crystal & space group & system & functional & ion-clamped dielectric constant passed to AMSET \\
\hline
In$_4$Se$_3$S & P6$_3$mc, no. 186 & - & perturbation theory (r2SCAN) & 6.5 \\
SrBi$_2$Te$_4$ & R$\bar{3}$m, no. 166 & temperature: 600, bands: hse06, carriers: electrons, doping: 19 & perturbation theory (r2SCAN) & 13.7 \\
CdIn$_2$SnP$_4$ & I$\bar{4}$2m, no. 121 & temperature: 300, bands: hse06, carriers: holes, doping: 19 & perturbation theory (r2SCAN) & 10.1 \\
NaPt$_2$Se$_3$ & P6$_3$mc, no. 186 & - & perturbation theory (r2SCAN) & 11.1 \\
As$_4$Te$_3$Se$_3$ & R3m, no. 160 & - & perturbation theory (r2SCAN) & 33.0 \\
spinel HgIn$_2$S$_4$ & - & - & perturbation theory (r2SCAN) & 7.6 \\
Mg$_2$CdSe$_3$ & Cmc2$_1$, no. 36 & temperature: 900, bands: hse06, carriers: holes, doping: 19 & perturbation theory (r2SCAN) & 4.8 \\
sulvanite-type Cu$_3$VSe$_4$ & - & - & perturbation theory (r2SCAN) & 8.0 \\
ilmenite-type CuVO3 & R-3 & temperature: 900, bands: hse06, carriers: holes, doping: 19 & perturbation theory (r2SCAN+U) & 11.8 \\
Aurivillius-phase CaBi$_2$Ta$_2$O$_9$ & Cmc2$_1$, no. 36 & - & perturbation theory (r2SCAN) & 5.2 \\
InGa7As8 & F-43m & temperature: 600, bands: hse06, carriers: holes, doping: 19 & perturbation theory (r2SCAN) & 12.0 \\
Mg$_2$CdZnSe$_4$ & I$\bar{4}$2m, no. 121 & - & perturbation theory (r2SCAN) & 5.2 \\